{"formula": "OH-terminated amorphous SiO₂ (4.1 OH nm⁻²)", "case": "band of the O-H stretch of weakly hydrogen-bonded OH bonded to Si (one mode per cell) at the reacting site after the step O-H* + Si(nPr)Cl3 → O-Si(nPr)Cl2* + HCl, 1.5 nm² surface cell", "xc": "rev-vdW-DF2", "remark": "such values missed their lab check in r2SCAN+rVV10; one small patch, and a learned potential made the glass; the product may have lower forms", "harmonic wavenumber [cm-1]": 3512}
{"formula": "diamond cubic elemental silicon", "sg": "Fd3̄m, No. 227", "case": "complex of a substitutional aluminum dopant and the oxygen interstitial (Al_Si–Oᵢ), charge -1, C1 but nearly Cs symmetry, local vibrational mode: the highest of 2, an asymmetric Si-O-Al stretch", "xc": "r2SCAN meta-GGA", "harmonic wavenumber [cm-1]": 1136, "harmonic wavenumber (64-site cell, one k-point) [cm-1]": 1103, "harmonic wavenumber (¹⁸O in place of ¹⁶O at the defect's O) [cm-1]": 1085, "harmonic wavenumber (³⁰Si in place of ²⁸Si at a Si 1.59 Å from the defect's O) [cm-1]": 1130}